crystal & system & functional & result \\
\hline
Ru(0001) slab with adsorbed cyclo[C(C(CH₃)₂)CH(O)CHC(CH₂)CHCH] & - & rev-vdW-DF2 & net Bader charge on the adsorbate -1.04 e; work function change on adsorption (one adsorbate per 1.59 nm²) -0.75 eV; highest harmonic wavenumber of the adsorbate 3044 cm-1 \\
PFO adsorbed on Mo(110) & - & rev-vdW-DF2 & net Bader charge on the adsorbate -1.01 e; work function change on adsorption (one adsorbate per 1.12 nm²) 0.27 eV; highest harmonic wavenumber of the adsorbate 789 cm-1 \\
WCl₆ on the (0001) face of low-quartz SiO₂ bearing 9.7 geminal silanol groups per nm² & non-dissociative adsorption, θ = 0.70 nm⁻² & r2SCAN+rVV10 & net Bader charge on the adsorbate 0.00 e; vacuum level shift on adsorption -0.06 eV \\